First-principles data

SrCaMgAl7 intermetallic [P-4m2, no. 115]
functional: PET-OMat-S (machine-learned potential)
volume per atom: 22 Å³ per atom

TiAu2Ga [P4/mmm]
functional: r2SCAN
D(E) averaged from about 0.2 eV below to about 0.2 eV above EF: 0.525 states/eV per atom
Fermi velocity averaged over the Fermi surface: 5.843 10⁵ m/s
spin polarisation of the electronic states near the Fermi level: 7.12 %
largest local spin magnetic moment μ_spin: 0.866 Bohr magnetons

Ni3Pt4Cu intermetallic [P4/mmm, no. 123]
functional: PBEsol
magnetic moment per atom: 0.4 Bohr magnetons per atom

tantalum tungsten boride Ta3WB3 [R3m, no. 160], at 3 GPa
functional: r2SCAN
volume per atom: 13 Å³ per atom

Ba2SrScTi2O9 [P-3m1]
functional: LDA
D(E) averaged from about 0.4 eV below to about 0.4 eV above EF: 0.505 states/eV per atom

barium cadmium oxide Ba2CdO3 [I4/mmm, no. 139], on the lattice of Sr2CdO3
functional: HSE06
remark: doubtful
hole eff. mass (directional harmonic avg.): 0.847 m_e

LaMn2GeSi [I4mm, no. 107], spins ferromagnetic
functional: PBEsol+SOC
D(E) averaged from about 0.4 eV below to about 0.4 eV above EF: 0.702 states/eV per atom
largest local spin magnetic moment μ_spin: 1.899 Bohr magnetons
maximum on-site orbital magnetic moment (absolute value): 0.027 Bohr magnetons

zirconium titanium silicide ZrTiSi [Pnma, no. 62]
functional: SOGGA
formation energy from the elements: -0.9 eV/atom

ordered Zr0.5Ti0.5SeHBr [R3m, no. 160], -2.25% biaxial strain in the (0001) plane
functional: rev-vdW-DF2
volume per atom: 17 Å³ per atom

Lu4CuIn3 intermetallic [P4/mmm, no. 123], +1.6% biaxial strain in the (001) plane
functional: PET-MAD-S 1.6 (machine-learned potential)
E_strained − E_unstrained: 3.445 meV atom⁻¹
⟨σ∥⟩ (tension positive): 1.432 GPa

Fe6Co5Ni [Immm]
functional: r2SCAN
calculated bandgap: 0.0 eV

ε-W2C, +2% biaxial strain in the (11-20) plane
functional: r2SCAN
a-axis lattice constant: 5.293 Å
c-axis length: 4.843 Å
density ρ: 16.41 g/cc
average nearest-neighbour interatomic distance: 2.107 Å
minimum first-shell distance around C: 2.094 Å
largest C–ligand distance in the first coordination shell: 2.148 Å
lab value: unstrained W2C (phase not stated): density = 17.15 g/cm³ (given as specific gravity); unstrained W2C (ε-Fe2N type, P-31m): a = 5.19, c = 4.724 Å (powder, neutron diffraction)

strontium copper selenide SrCuSe2 [Cmcm, no. 63]
functional: HSE06
calculated bandgap: 0.0 eV

CrPd2Rh intermetallic [P4/mmm, no. 123]
functional: TM
remark: doubtful: it includes the strain energy of another functional's geometry
formation energy from the elements: 0.0 eV/atom

Sc4PtNi2Sn intermetallic [R-3m, no. 166]
functional: r2SCAN
formation energy from the elements: -0.7 eV/atom

B2 CoFe [Pm-3m, no. 221], +1.6% uniaxial strain along [001], other dimensions held
functional: PBEsol+DMFT
maximum long-time d-shell magnetic moment in the paramagnetic phase: 2.327 Bohr magnetons
max. instantaneous d moment: 2.626 Bohr magnetons